hydroxylated monoclinic ZrO2(-111), with 4.5 bridging OH per nm², reaction C6H11* + H2 → C6H12 + H* at a full inhibitor layer of 3-hexyne (bound by hexyne + H* → C6H11*; 3.0 per nm²), 1.33 nm² cell, gas at 10 Pa by transition-state theory on r2SCAN+rVV10 (remark: this method missed its lab check on layers' densities and losses; the adsorbed and transition states count from slightly different forms of the surface; the reference surface relaxed to a lower form; with estimated vibrations) => log10 of the first-order pre-exponential factor for reaction of the adsorbed species in s⁻¹ at 250 °C 11.5, common logarithm of the forward reaction rate coefficient (per second, from the adsorbed state) at 250 °C -15.2
bare Ru(0001), reaction [C4H9S]* + Ru(dmbd)(CO)3 → [C4H9S]Ru(dmbd)(CO)2* + CO (Ru(dmbd)(CO)3 = tricarbonyl(2,3-dimethylbutadiene)ruthenium) at a full inhibitor layer of butanethiol (bound by BuSH → C4H9S* + ½ H2; 5.7 per nm²), 1.57 nm² cell, gas at 10 Pa by transition-state theory on r2SCAN+rVV10 (remark: not checked against measurements; from a constrained structure, not a true saddle; with estimated vibrations) => log10 of the first-order pre-exponential factor for reaction of the adsorbed species in s⁻¹ at 250 °C 11.7, common logarithm of the forward reaction rate coefficient (per second, from the adsorbed state) at 250 °C -49.6
amorphous Si3N4 with 4.3 NH2 and 4.3 NH per nm², reaction [C5H7O2]* + Ti(NMe2)4 → NMe2* + [C5H7O2]Ti(NMe2)3 (Ti(NMe2)4 = tetrakis(dimethylamido)titanium) at a full inhibitor layer of acetylacetone (enol) (bound by Hacac + NH2* → C5H7O2* + NH3; 3.4 per nm²), less one molecule per cell,, 1.16 nm² cell, gas at 10 Pa by transition-state theory on r2SCAN+rVV10 (remark: not checked against measurements; from a constrained structure, not a true saddle; its edge-sharing tetrahedra may be unusually reactive; one patch of a glass that a learned potential made; the slab has a lower form; with estimated vibrations) => log10 of the first-order pre-exponential factor for reaction of the adsorbed species in s⁻¹ at 250 °C 13.1, common logarithm of the forward reaction rate coefficient (per second, from the adsorbed state) at 250 °C -24.7
amorphous SiO2 with 4.1 OH per nm², reaction O-[C8H11O2Si]* + MoO2Cl2 → O-MoOCl2(O[C8H11O2Si])* at a full inhibitor layer of trimethoxy(phenyl)silane (bound by SiPh(OMe)3 + H* → SiC8H11O2* + CH4O; 2.1 per nm²), less one molecule per cell,, 1.45 nm² cell, gas at 10 Pa by transition-state theory on r2SCAN+rVV10 (remark: not checked against measurements; one patch of a glass that a learned potential made; the reference layer relaxed to a lower form; the slab has a lower form; with estimated vibrations) => log10 of the first-order pre-exponential factor for reaction of the adsorbed species in s⁻¹ at 400 °C 13.2, common logarithm of the forward reaction rate coefficient (per second, from the adsorbed state) at 400 °C -0.5
wurtzite-type CoO(0001) surface with a bridging OH coverage of 5.7 nm⁻² (model of the native oxide of Co), reaction [C4H9S]* + HfCl4 → Cl* + [C4H9S]HfCl3 at a full inhibitor layer of butanethiol (bound by BuSH + OH* → C4H9S* + H2O; 5.7 per nm²), less one molecule per cell,, supercell area 1.40 nm², p_gas = 10 Pa by transition-state theory on r2SCAN+rVV10 (remark: not checked against measurements; from a constrained structure, not a true saddle; the constraint may raise the top; the products lie above the transition state; with estimated vibrations) => log10 of the first-order pre-exponential factor for reaction of the adsorbed species in s⁻¹ at 250 °C 13.1, common logarithm of the forward reaction rate coefficient (per second, from the adsorbed state) at 250 °C -0.1
bare W(110), reaction Ta(NtBu)(NMe2)3 → Ta(NtBu)(NMe2)2* + NMe2* (Ta(NtBu)(NMe2)3 = (tert-butylimido)tris(dimethylamido)tantalum) at a full inhibitor layer of (dimethylamino)trimethylsilane (bound by SiMe3(NMe2) → SiC5H14N* + ½ H2; 2.0 per nm²), 1.48 nm² cell, gas at 10 Pa by transition-state theory on r2SCAN+rVV10 (remark: not checked against measurements; the inhibitors move aside, over an unknown barrier; with estimated vibrations) => log10 of the first-order pre-exponential factor for reaction of the adsorbed species in s⁻¹ at 250 °C 9.1, common logarithm of the forward reaction rate coefficient (per second, from the adsorbed state) at 250 °C -15.7
amorphous HfO₂ surface with an OH density of 6.7 nm⁻², reaction HfCl4 → HfCl3* + Cl* at a full inhibitor layer of iodoethane (bound by EtI → C2H5* + I*; 1.7 per nm²), supercell area 1.19 nm², p_gas = 10 Pa by transition-state theory on r2SCAN+rVV10 (remark: not checked against measurements; one patch of a glass that a learned potential made; with estimated vibrations) => log10 of the first-order pre-exponential factor for reaction of the adsorbed species in s⁻¹ at 250 °C 12.7, common logarithm of the forward reaction rate coefficient (per second, from the adsorbed state) at 250 °C 1.9
amorphous Al₂O₃ surface with an OH density of 7.2 nm⁻², reaction [C6H5N]H* + MoO2Cl2 → [C6H5N]MoO2Cl* + HCl at a full inhibitor layer of aniline (bound by aniline + OH* → C6H6N* + H2O; 4.5 per nm²), less one molecule per cell,, supercell area 1.11 nm², p_gas = 10 Pa by transition-state theory on r2SCAN+rVV10 (remark: not checked against measurements; one patch of a glass that a learned potential made; the slab has a lower form; with estimated vibrations) => log10 of the first-order pre-exponential factor for reaction of the adsorbed species in s⁻¹ at 400 °C 13.2, common logarithm of the forward reaction rate coefficient (per second, from the adsorbed state) at 400 °C 7.8
clean TiN(100) surface, reaction [C5H4N]* + RuCp2 → C5H5* + [C5H4N]Ru(C5H5)* (RuCp2 = bis(cyclopentadienyl)ruthenium) at a full inhibitor layer of pyridine (bound by pyridine → C5H4N* + ½ H2; 4.5 per nm²), less one molecule per cell,, supercell area 1.78 nm², p_gas = 10 Pa by transition-state theory on r2SCAN+rVV10 (remark: not checked against measurements; a structure isn't fully relaxed; from a constrained structure, not a true saddle; with estimated vibrations) => log10 of the first-order pre-exponential factor for reaction of the adsorbed species in s⁻¹ at 250 °C 12.8, common logarithm of the forward reaction rate coefficient (per second, from the adsorbed state) at 250 °C -50.6
amorphous TiO2 with 4.1 OH per nm², reaction O-H* + MoCl5 → O-MoCl4* + HCl at a full inhibitor layer of butylphosphonic acid (bound by BuPO3H2 + OH* → PC4H10O3* + H2O; 3.4 per nm²), 1.46 nm² cell, gas at 10 Pa by transition-state theory on r2SCAN+rVV10 (remark: not checked against measurements; from a constrained structure, not a true saddle; one patch of a glass that a learned potential made; with estimated vibrations) => log10 of the first-order pre-exponential factor for reaction of the adsorbed species in s⁻¹ at 400 °C 11.2, common logarithm of the forward reaction rate coefficient (per second, from the adsorbed state) at 400 °C -9.1
pristine Mo(110), reaction Mo(NtBu)2(NMe2)2 → Mo(NtBu)2(NMe2)* + NMe2* (Mo(NtBu)2(NMe2)2 = bis(tert-butylimido)bis(dimethylamido)molybdenum) at a full inhibitor layer of acetic acid (bound by AcOH → C2H3O* + O* + ½ H2; 3.9 per nm²), supercell area 1.54 nm², p_gas = 10 Pa by transition-state theory on r2SCAN+rVV10 (remark: not checked against measurements; from a constrained structure, not a true saddle; with estimated vibrations) => log10 of the first-order pre-exponential factor for reaction of the adsorbed species in s⁻¹ at 250 °C 8.5, common logarithm of the forward reaction rate coefficient (per second, from the adsorbed state) at 250 °C -9.3
Si(110), with one H on each top Si atom, reaction Si-H* + SnCl4 → Si-SnCl3* + HCl, 1.25 nm² cell, gas at 10 Pa by transition-state theory on r2SCAN+rVV10 (remark: this method missed its lab check on sticking probabilities; with estimated vibrations) => log10 of the first-order pre-exponential factor for reaction of the adsorbed species in s⁻¹ at 250 °C 12.1, common logarithm of the forward reaction rate coefficient (per second, from the adsorbed state) at 250 °C -5.0
pristine Cu(111), reaction [C5H4N]* + MoO2Cl2 → Cl* + [C5H4N]MoO2Cl* at a full inhibitor layer of pyridine (bound by pyridine → C5H4N* + ½ H2; 4.7 per nm²), supercell area 1.48 nm², p_gas = 10 Pa by transition-state theory on r2SCAN+rVV10 (remark: not checked against measurements; from a constrained structure, not a true saddle; the adsorbed precursor is ionized, so this holds only at about one per cell; with estimated vibrations) => log10 of the first-order pre-exponential factor for reaction of the adsorbed species in s⁻¹ at 400 °C 12.2, common logarithm of the forward reaction rate coefficient (per second, from the adsorbed state) at 400 °C 0.9
amorphous WO₃ with 4.1 × 10¹⁴ OH/cm² (model of W native oxide), reaction O-[C3H9Si]* + MoO2Cl2 → O-MoOCl2(O[C3H9Si])* at a full inhibitor layer of (dimethylamino)trimethylsilane (bound by SiMe3(NMe2) + H* → SiC3H9* + C2H7N; 2.7 per nm²), less one molecule per cell,, supercell area 1.46 nm², p_gas = 10 Pa by transition-state theory on r2SCAN+rVV10 (remark: not checked against measurements; one patch of a glass that a learned potential made; with estimated vibrations) => log10 of the first-order pre-exponential factor for reaction of the adsorbed species in s⁻¹ at 400 °C 12.3, common logarithm of the forward reaction rate coefficient (per second, from the adsorbed state) at 400 °C 0.4
model Ru native oxide: disordered RuO₂ overlayer on Ru(0001), 3.8 OH per nm², reaction O-[C3H9Si]* + Hf(NMe2)4 → O-Hf(NMe2)3* + [C3H9Si]NMe2 (Hf(NMe2)4 = tetrakis(dimethylamido)hafnium) at a full inhibitor layer of (dimethylamino)trimethylsilane (bound by SiMe3(NMe2) + H* → SiC3H9* + C2H7N; 2.5 per nm²), less one molecule per cell,, supercell area 1.57 nm², p_gas = 10 Pa by transition-state theory on r2SCAN+rVV10 (remark: not checked against measurements; from a constrained structure, not a true saddle; one patch of a glass that a learned potential made; other bonds change too; the top may be a constrained point on the way into the layer; with estimated vibrations) => log10 of the first-order pre-exponential factor for reaction of the adsorbed species in s⁻¹ at 250 °C 10.0, common logarithm of the forward reaction rate coefficient (per second, from the adsorbed state) at 250 °C -14.3
AlN(0001) with a mixed 3:1 NH₂:NH₃ termination, one group on every top Al atom, reaction NH2* + BuPO3H2 → O2P(OH)Bu* + NH3 (BuPO3H2 = butylphosphonic acid), supercell area 1.00 nm², p_gas = 10 Pa by transition-state theory on r2SCAN+rVV10 (remark: this method missed its lab check on sticking probabilities; a higher saddle may lie on the way; the polar slab has an unscreened field; with estimated vibrations) => log10 of the first-order pre-exponential factor for reaction of the adsorbed species in s⁻¹ at 250 °C 13.3, common logarithm of the forward reaction rate coefficient (per second, from the adsorbed state) at 250 °C -15.6
amorphous InGaZnO₄ surface with an OH density of 6.9 nm⁻², reaction O-H* + MoO2Cl2 → O-MoOCl2(OH)*, supercell area 1.16 nm², p_gas = 10 Pa by transition-state theory on r2SCAN+rVV10 (remark: this method missed its lab check on sticking probabilities; a lower path may exist; one patch of a glass that a learned potential made; the adsorbed molecule has a nearly broken bond; the slab has a lower form; with estimated vibrations) => log10 of the first-order pre-exponential factor for reaction of the adsorbed species in s⁻¹ at 250 °C 12.9, common logarithm of the forward reaction rate coefficient (per second, from the adsorbed state) at 250 °C 5.6